DFT results

Calculations on a Mn atom occupying a Ti lattice site (MnTi) (3-fold site) in Ti<sub>4</sub>AlN<sub>3</sub> [P6<sub>3</sub>/mmc] (doped with 4.17% manganese) with vdW-DF-C09 (remark: doubtful: the moment doesn't fit the electron count, so bands are partly filled on this k-mesh) yield a net spin moment of the cell of 1.988 μB and a largest spin moment on one atom of 1.860 μB. Calculations on a neutral missing Si atom (VSi) (site 4 of 5) in HfCo<sub>2</sub>NiSi<sub>5</sub> [P3m1] (36-atom supercell) with MS0 yield a density of states within about 0.4 eV of the Fermi level of 0.330 states/eV per atom.